{"formula": "Zn2CuCa2As3", "sg": "No. 194", "xc": "r²SCAN", "electron occupation of the 3d subshell per copper atom": 9.8, "VBM-referenced center of mass of the occupied Cu 3d partial DOS [eV]": -3.41, "electron occupation of the 3d subshell per zinc atom": 10, "VBM-referenced center of mass of the occupied Zn 3d partial DOS [eV]": -8.03, "electron occupation of the 4s subshell per arsenic atom": 1.8, "VBM-referenced center of mass of the occupied As 4s partial DOS [eV]": -11.64}
{"formula": "Rb2Pm2HfSe6", "sg": "C2/m", "xc": "r2SCAN+rVV10", "valence-band separation Ev1 − Ev2 [eV]": 0.00}